Calculated properties

| Crystal | Symmetry | System | Theory | Result | measured |
|---|---|---|---|---|---|
| monoclinic BaLa₂ZrO₆ | P2₁/c | -1% uniaxial strain along [010] | GGA-PBE | calculated direct gap Eg,dir 2.518 eV | - |
| trigonal SnSi₅C₆ | P3m1 | +1.5% uniaxial strain along [11-20] | LDA | lattice parameter a 3.147 Å; c-axis lattice parameter 15.49 Å; calculated density 4.100 g/cm^3; average nearest-neighbor distance ⟨dNN⟩ 1.891 Å; min. Si–1NN distance 1.843 Å; longest Si–neighbour distance in the first coordination sphere 1.931 Å | - |
| cubic AlIn₃P₄ | P-43m | - | GGA-PBEsol | calculated density 4.282 g/cm^3; average nearest-neighbor distance ⟨dNN⟩ 2.444 Å; lattice parameter a 5.770 Å; average Al-site bond length (4 nearest neighbors) 2.389 Å | - |
| rhombohedral Fe₄PbSi₃ | R3 | - | rSCAN | electronic DOS in a window of about ±0.2 eV centered on the Fermi energy 0.697 states/eV per atom; near-EF spin polarization -49.39 %; highest spin moment of any atom 1.917 μ_B | - |
| MgO | - | +3% uniaxial strain along [111], other dimensions held | GGA-PBEsol | total (electronic + ionic) dielectric constant 11 | unstrained MgO (Fm-3m): static permittivity = 9.6 (298 K, dc) |
| tetragonal NbNi₉Al₂ | P4/mmm | -0.75% uniaxial strain along [100] | PET-MAD-S 1.6 (machine-learned potential) | V/N 11 Å^3/atom | - |
| trigonal Fe₅Co | P-3m1 | -0.8% biaxial strain in the (0001) plane | GGA-PBE | electronic DOS in a window of about ±0.2 eV centered on the Fermi energy 1.404 states/eV per atom; near-EF spin polarization 12.29 %; highest spin moment of any atom 2.051 μ_B; energy difference ΔE with respect to the unstrained lattice 1.719 meV atom⁻¹; average of the two in-plane principal stresses (tension taken as positive) -3.083 GPa | - |
| rhombohedral ScGeSbTe₄ | R3m | -1% biaxial strain in the (0001) plane | r²SCAN+rVV10 | V/N 30 Å^3/atom | - |